- AlFe6Ge in P4/mmm: r2SCAN formation energy -0.10 eV atom⁻¹
- HfMgK2O4 in P2/m: r2SCAN formation energy -2.75 eV atom⁻¹
- NaCu4Cd8 in I4/mmm: r2SCAN+rVV10 formation energy -0.03 eV atom⁻¹
- ScBiSe3 in Pnma: HSE06 formation energy -1.16 eV atom⁻¹
- CoNbAs in Pnma: r2SCAN formation energy -0.50 eV atom⁻¹
- Mo4W3 in I4/mmm: r2SCAN formation energy 0.00 eV atom⁻¹
- MoTiC2 in R-3m: r2SCAN formation energy -0.52 eV atom⁻¹
- ordered Bi2Te1.5S1.5 in R3m: HSE06+D3 formation energy -0.33 eV atom⁻¹
- Ir2ThSi2 in I4/mmm: r2SCAN formation energy -1.13 eV atom⁻¹
- Sc6La17SbO36 in P1: PBEsol formation energy -3.40 eV atom⁻¹
- BiZnPd6 in P4/mmm: r2SCAN formation energy -0.29 eV atom⁻¹
- Ba4BiFeO8 in Cmmm: r2SCAN formation energy -2.34 eV atom⁻¹
- Sn2AgSe3 in C2/m: r2SCAN+rVV10 formation energy -0.37 eV atom⁻¹
- Mg2Mo3O8 in P63mc: HSE06 formation energy -2.26 eV atom⁻¹
- KErW2O8 in C2/c: r2SCAN formation energy -2.79 eV atom⁻¹
- Ag3Cu5 in P4/mmm: r2SCAN formation energy 0.05 eV atom⁻¹
- Ti4GeN2 in P63/mmc: r2SCAN formation energy -1.37 eV atom⁻¹
- Al8Zn16Cu7LiS32 in I-42m: B3LYP formation energy -1.09 eV atom⁻¹
- Pr15LaI16O80 in C2: r2SCAN formation energy -1.56 eV atom⁻¹
- Pt3LaS4 in Pm-3n: LDA formation energy -1.02 eV atom⁻¹
- CuGdKO3 in P21/m: r2SCAN+U+rVV10 formation energy -2.16 eV atom⁻¹
- RuBiSb14Te24 in Cm: r2SCAN+rVV10 formation energy -0.13 eV atom⁻¹
- SnO2 (tin dioxide) in P3221: HSEsol formation energy -1.36 eV atom⁻¹; vs experiment: SnO2 (rutile, P42/mnm): formation enthalpy -138.8 kcal/mol
- umangite (Cu3Se2): r2SCAN formation energy -0.19 eV atom⁻¹; vs experiment: formation enthalpy -96.8 kJ/mol (298.15 K, mean of direct synthesis calorimetry and electrochemical cell results)
- MgY2Se4 in Fd-3m: r2SCAN formation energy -1.99 eV atom⁻¹
- Bi2Ag2Ca in P4/nmm: r2SCAN formation energy -0.27 eV atom⁻¹
- HgMg2Se3 in Cmc21: r2SCAN+rVV10 formation energy -1.03 eV atom⁻¹
- ScPtGa in Pnma: r2SCAN formation energy -1.15 eV atom⁻¹
- Zr2CBi2 in R-3m: r2SCAN+rVV10 formation energy -0.68 eV atom⁻¹
- RuHg7Cs8H8F48 in P1: r2SCAN formation energy -1.79 eV atom⁻¹
- La16Bi15GaO48 in R3: HSE06 formation energy -2.29 eV atom⁻¹
- ZnAu11La in C2/m: r2SCAN formation energy -0.29 eV atom⁻¹